- the reaction HF* + O* → OH* + F* on Pt(111): rev-vdW-DF2 stretched F-H bond length in the TS geometry (bond breaking) 1.08 Å, H–O distance in the transition state, forming bond 1.33 Å, transition-state imaginary-mode wavenumber with immobile slab atoms, sign dropped 258 1/cm, q_Bader(ads) at the TS -0.82 e, zero-point vibrational energy correction to the forward reaction barrier -0.01 eV